Computed values

BiPd$_6$La in P4/mmm, tetragonal by optPBE-vdW -> density of states within about 0.4 eV of the Fermi level 0.392 states/eV per atom
In$_4$Ni$_2$Mg in R$\bar{3}$m, rhombohedral, Co$_{Ni}$ center, 1 in 8 by GAM -> density of states within about 0.4 eV of the Fermi level 0.596 states/eV per atom
Mo$_2$Nb in I4/mmm, tetragonal, (1 1 0) surface plane, 9.0 Å film by SevenNet-l3i5 (machine-learned potential) -> surface energy 2.32 J/m²
tetragonal zircon BiVO4 in I41/amd, As substituting for Bi, 1 in 6 by PBEsol -> lattice constant a 7.313 Å, lattice constant c 6.383 Å, mean distance from the doped site to its 8 nearest neighbours 2.465 Å, change in volume per atom -0.130 %
Au in R-3m, (0001) surface, 21.4 Å film by PBEsol+D3(BJ) (remark: doubtful) -> work function 5.32 eV; vs experiment: Au (phase not stated): work function = 5.1 eV (typical value, very clean surface)
Zn$_4$Mg$_4$S$_7$Se in Pm, monoclinic, neutral v$_{S}$ center (site 2 of 7), 32-atom cell, from the pure elements by PET-MAD-S 1.6 (machine-learned potential) -> formation energy 4.38 eV
GaZnBa in P$\bar{6}$m2, hexagonal by PBEsol -> density of states within about 0.4 eV of the Fermi level 0.844 states/eV per atom
powellite (calcium molybdenum oxide), (1 0 1) surface plane, 9.5 Å film by r2SCAN -> ionization energy 6.39 eV